First-principles data

Calculations on the In₃AlN₄(1 0 2) surface (I4̄2m) with DFT-r2SCAN yield a γ_surf of 1.7 J/m^2.
Calculations on Zr₂Be₁₇ (R3̄m) with DFT-r2SCAN yield a formation energy of -0.3 eV/atom.